Calculated properties

## ZrMoC2 (space group P63/mmc)
PBEsol, fully quasi-harmonic results
mean linear thermal expansion at 300 K in the full quasi-harmonic approximation by PBEsol: 4.4 10⁻⁶/K

## Si8B2As4O25 (space group R3)
r²SCAN+rVV10 results
formation energy: -2.49 eV per atom

## Ti4CNF4 (space group P2/m)
r²SCAN+rVV10 results
least plasma energy over polarisations: 0.18 eV
share of sunlight that a flat surface absorbs: 43 %
plasmonic quality −ε1/ε2 at 633 nm: 0.00
reflectance at 633 nm: 54 %

## Cs2Tl2V2O7 (space group P3m1)
r2SCAN results
density-of-states mass of the electrons: 8.24 mₑ
electron mass in the lightest direction: 4.56 mₑ
electron mass in the heaviest direction: 11.04 mₑ
electrons' distance to the next band at their edge: 0.00 eV
density-of-states mass of the holes: 6.65 mₑ
hole mass in the lightest direction: 3.08 mₑ

## LuAu4 (space group I4/m)
PBEsol results
product of λ and the phonons' mean square energy: 24 meV²
logarithmic mean energy of the phonons that couple: 9.2 meV

## Li2TiP2 (space group P-3m1)
r2SCAN results
formation energy: -0.90 eV per atom

## stannous oxide (space group Cmce)
r²SCAN+rVV10, averaged at 300 K results
mean hole mass: 0.80 mₑ

## Cs3Zr4Se8 (space group Pm)
r²SCAN+rVV10 results
formation energy: -1.62 eV per atom